[scalar-relativistic r²SCAN] an isolated pair of neutral Ne atoms, lowest electronic state found, the interaction energy over the bare nuclei's repulsion (remark: this method missed its lab check on noble gases' repulsion below 80 eV): screening function φ(0.8 Å) = 0.0369, screening function φ(0.9 Å) = 0.0313, screening function φ(1 Å) = 0.0249, screening function φ(1.1 Å) = 0.0181, screening function φ(1.2 Å) = 0.0126, screening function φ(1.3 Å) = 0.00859
[transition-state theory on ωB97M-V//PBE0-D3(BJ)] gas-phase reaction Rh(allyl)(C2H4)2 + NH3 → Rh(NH2)(C2H4)2 + propene (remark: not checked against measurements; the saddle lies below the separated products; the barrier from the reactants' complex may be much higher): decadic logarithm of the rate per molecule (s⁻¹) at T = 200 °C with 100 Pa of the co-reactant = -8.7, decadic logarithm of the rate per molecule (s⁻¹) at T = 300 °C with 100 Pa of the co-reactant = -6.8, decadic logarithm of the rate per molecule (s⁻¹) at T = 400 °C with 100 Pa of the co-reactant = -5.5